compound & system & functional & remark & result \\
\hline
non-crystalline Ga₂O₃ & reaction Ga-O + NH3 → Ga-NH2 + H-O of one molecule with one Ga-O bond, at the transition state for one representative 1.88 Å Ga–O bond, attacked Ga coordinated by 4 O, leaving O by 3 Ga at 123° and 136° to that bond & r2SCAN+rVV10 & a learned potential made the glass; other bonds change too; the attacked bond doesn't fully break & imaginary frequency (rest of the glass fixed) 945 cm-1; distance between the attacked Ga and the leaving O 2.32 Å; distance of the molecule's nitrogen atom from the attacked gallium atom 2.28 Å; distance between the N of the molecule and the transferred H 1.33 Å; distance d(O–H) between the leaving and transferred atoms 1.21 Å \\
amorphous As2Se3 & reaction Se-Se + HCl → Se-Cl + H-Se of one molecule with one Se-Se bond, at one 2.33 Å bond picked as typical, with the attacked Se bonded to 1 Se and 1 As, and the leaving Se to 1 Se and 1 As at an angle of 108° to the bond, at the transition state & r2SCAN+rVV10 & a learned potential made the glass; the highest of 2 saddles; a higher saddle may lie on the way & imaginary frequency (rest of the glass fixed) 35 cm-1; interatomic distance between the attacked and leaving selenium atoms 2.43 Å; distance of the molecule's chlorine atom from the attacked selenium atom 3.60 Å; distance between the Cl of the molecule and the transferred H 2.49 Å; distance d(Se–H) between the leaving and transferred atoms 1.49 Å \\
amorphous GeSe2 & reaction Se-Se + HCl → Se-Cl + H-Se of one molecule with one Se-Se bond, at one 2.44 Å bond picked as typical, with the attacked Se bonded to 1 Ge and 1 Se, and the leaving Se to 1 Ge and 1 Se at an angle of 93° to the bond, at the transition state & r2SCAN+rVV10 & a learned potential made the glass; other bonds change too; the gap nearly closes, so one determinant may be unreliable & imaginary frequency (rest of the glass fixed) 177 cm-1; interatomic distance between the attacked and leaving selenium atoms 3.44 Å; distance of the molecule's chlorine atom from the attacked selenium atom 3.13 Å; distance between the Cl of the molecule and the transferred H 1.58 Å; distance d(Se–H) between the leaving and transferred atoms 1.70 Å \\
amorphous organosilicate dielectric (SiCOH) averaging 0.33 methyl groups per silicon atom (simulated as Si₃₀C₁₀O₅₅H₃₀) & reaction Si-CH3 + HBr → Si-Br + CH4 of one molecule with one Si-CH3 bond, at one 1.84 Å bond picked for a low product, with the attacked Si bonded to 3 O and 1 C, and the leaving C to 3 H and 1 Si at angles of 111°, 111° and 111° to the bond, at the transition state & r2SCAN+rVV10 & the glass is a bond-switching model & imaginary frequency (rest of the glass fixed) 166 cm-1; distance between the attacked Si and the leaving C 2.33 Å; distance of the molecule's bromine atom from the attacked silicon atom 3.25 Å; distance between the Br of the molecule and the transferred H 2.10 Å; distance d(C–H) between the leaving and transferred atoms 1.19 Å \\